DFT results

| Compound | System | Method | Remark | Bader net atomic charge on the reacting N atom, transition state [e] |
|---|---|---|---|---|
| hydroxylated (0001) surface of hexagonal La$_2$O$_3$ with 10.0 OH groups per nm² | reaction OH* + NH3 → NH2* + H2O (surface group's replacement), periodic surface cell, 1.20 nm² | r2SCAN+rVV10 | the saddle covers only a later part of the step | -1.37 |